Calculated properties

HSE06, with a core hole gives orthorhombic Ta₃GaO₉ (Pmc2₁) a largest O 1s core-level shift between sites in HSE06 of 1.63 eV. r2SCAN predicts that NdNbO4 (C2/c) (remark: 4f moments left out) has a magnetic moment of 0.0 μB/atom. PBEsol gives the (010) surface of In4Se3 (Pnnm) an ionization energy of 4.9 eV. r2SCAN+U gives monoclinic MnSe₂O₆ (P2₁/c) a calculated band gap Eg of 2.0 eV.